Calculated properties

H2MnAsO5 (C2/c) was studied in DFT (PBEsol) (remark: not the ground state), where its cell parameter a equals 6.897 Å, its lattice parameter b equals 7.953 Å and its c equals 7.458 Å. The neutral H interstitial (H_i) in SrBi2O6 (P-31m, No. 162) (27-atom cell, from the pure elements) was studied in PET-OMat-S (machine-learned potential), where its formation enthalpy equals -1.3 eV. Within DFT (r2SCAN), a neutral vacant Hf site (VHf) (site 2 of 2) in MgHf4S8 (C2/m, No. 12) (26-atom cell) is found to have an avg. 1NN radial relaxation around the defect (+ outward, − inward) of 0.063 Å and a maximum displacement of a host atom from its unrelaxed position of 0.285 Å. Within DFT (LDA), a neutral vacant Si site (VSi) in Mg2SiTe4 (I-42m, No. 121) (56-atom cell, from the pure elements) (remark: doubtful: it includes the strain energy of another functional's geometry) is found to have a formation enthalpy of 3.1 eV. Within DFT (r2SCAN), Cr2Co2C (C2/m) is found to have a DOS near E_F (about ±0.4 eV) of 0.932 states/eV per atom, a spin polarization near the Fermi level of -19.14 % and a maximum site-projected spin moment of 1.825 μB. a (010)-oriented CdGeN2 surface (Pna21, No. 33) (10.3 Å film) was studied in hybrid DFT (HSE06), where its computed band gap equals 2.1 eV. Within DFT (r2SCAN), B substituting for Zn in MgZnRhO4 (Imma) (1 in 4) is found to have a substitution energy E_sub of -1.5 eV. Within DFT (r2SCAN), a sheet of Hf5S8Se2 is found to have a CBM depth below vacuum of 5.0 eV. A neutral Ta-on-Fe antisite in Ta2FeB2 (P4/mbm) (30-atom cell) was studied in mTASK, where its DOS near E_F (about ±0.4 eV) equals 0.263 states/eV per atom, its spin polarization near the Fermi level equals 0.28 %, its net spin magnetization integrated over the cell equals 11.82 μB and its maximum site-projected spin moment equals 2.602 μB. Within r²SCAN+SOC, a (0001)-oriented Au2Sb surface (P63/mmc, No. 194) (8.6 Å film) is found to have a DOS near E_F (about ±0.2 eV) of 0.356 states/eV per atom. Within rev-vdW-DF2, Ni2InSn2 (Pmmn) (remark: doubtful: it includes the strain energy of another functional's geometry) is found to have an E_form of -0.1 eV atom⁻¹. Within MACE-MPA-0 (machine-learned potential), CaCu3AuAl8 (C2/m, No. 12) is found to have a bulk modulus of 101 GPa. a (10-10)-oriented Sc3Rh4Cu surface (R-3m, No. 166) (3.8 Å film) was studied in HSE12, where its E_vac − E_F equals 3.7 eV. An I dopant on a Te site (ITe) (site 1 of 2) in Y6ZnTe3S2 (C2/m, No. 12) (1 in 9) was studied in r²SCAN+SOC, where its DOS near E_F (about ±0.4 eV) equals 0.403 states/eV per atom. A neutral vacant Mg site (VMg) in MgScPdNi (F-43m, No. 216) (32-atom cell, from the pure elements) was studied in DFT (LDA) (remark: doubtful: it includes the strain energy of another functional's geometry), where its formation enthalpy equals 2.7 eV. Within DFT (PBEsol), Mg3CdPdPtCu6 (R3m, No. 160) is found to have an E_form of -0.3 eV atom⁻¹.